First-principles data

Compound & System & Method & Remark & Result \\
\hline
bare Cu(111) & reaction phenol → OPh* + H* (by O-H scission), 0.88 nm² cell & rev-vdW-DF2//r2SCAN+rVV10 & not checked against measurements & E(adsorbed products) − E(separated reactants) -0.47 eV \\
bare p(2×2) reconstruction of Ge(100), dimers buckled & reaction HfCl3* → HfCl2* + Cl* (further dissociation; following HfCl4 → HfCl3* + Cl*; the grafted Hf is bonded to two Ge of the surface), 1.28 nm² surface cell & RPBE//r2SCAN+rVV10 & not checked against measurements; other bonds change too & reaction energy (ΔE$_{rxn}$) 0.32 eV \\
H–Si(110) (every top-layer Si singly H-terminated) & reaction Si-H* + Si2H6 → Si-SiH2(SiH3)* + H2, 1.25 nm² supercell & HSE06-D3(BJ)//r2SCAN+rVV10 & not checked against measurements & E(adsorbed products) − E(separated reactants) -0.42 eV; energy of the separated products relative to the separated reactants -0.36 eV; byproduct desorption energy, E$_{des}$ 0.06 eV \\
organosilicate glass (SiCOH) with 25% of its bridges as Si-CH$_{2}$-Si (Si$_{32}$C$_{16}$O$_{48}$H$_{32}$ model) & reaction Si-O + H2O → Si-OH + H-O of one molecule with one Si-O bond, for one 1.62 Å Si–O bond selected for low product energy, attacked Si coordinated by 4 O, leaving O by 2 Si, Si–O–Si angle 162° & PBE0-D3(BJ) on r2SCAN+rVV10 geometries & the same calculation in r2SCAN+rVV10 missed its lab check on reaction energies; the glass is a bond-switching model & ΔE$_{rxn}$ (vs. free molecule + empty glass, negative = favourable) -0.34 eV \\
clean (0001) facet of Ru & reaction [C4H7O]* + MoCl5 → Cl* + [C4H7O]MoCl4* at a full inhibitor layer of butanal (bound by butanal → C4H7O* + ½ H2; 3.8 per nm²), 1.57 nm² supercell & rev-vdW-DF2//r2SCAN+rVV10 & not checked against measurements & E(adsorbed products) − E(separated reactants) -2.75 eV \\
hydroxylated monoclinic HfO2(-111), with 2.3 terminal OH and 2.3 bridging OH per nm² & reaction O-H* + HfI4 → O-HfI3* + HI (first ligand exchange), 1.31 nm² cell & RPBE//r2SCAN+rVV10 & not checked against measurements & overall reaction energy, from separated reactants to separated products -0.25 eV; reaction energy from separated reactants to separated products, best site found -0.34 eV; ΔE$_{rxn}$ from the separated reactants to the adsorbed products, prior to desorption -0.13 eV; E$_{des}$ (product) -0.12 eV \\
W(110) with 5.3 Cl per nm² on its terrace & etch step *WO2 + *Cl → WO2Cl(g) (the W is an adatom, and takes Cl from the terrace), 1.13 nm² cell & rev-vdW-DF2//r2SCAN+rVV10 & not checked against measurements & E$_{rxn}$ to the adsorbed product state 0.25 eV; reaction energy to the adsorbed product in its lowest form found -0.10 eV \\
hydrogenated amorphous silicon carbide (a-SiC:H, 42 at.% H, Si$_{40}$C$_{44}$H$_{60}$ cell) & reaction Si-C + H2O → Si-OH + H-C of one molecule with one Si-C bond, one representative site: d(Si–C) = 1.88 Å, attacked Si neighbors 4 C, leaving C neighbors 2 H + 2 Si, ∠Si–C–X = 107°, 108°, 111° from this bond & rev-vdW-DF2 on r2SCAN+rVV10 geometries & the same calculation in r2SCAN+rVV10 missed its lab check on reaction energies; the glass is a bond-switching model & ΔE$_{rxn}$ (vs. free molecule + empty glass, negative = favourable) 0.60 eV \\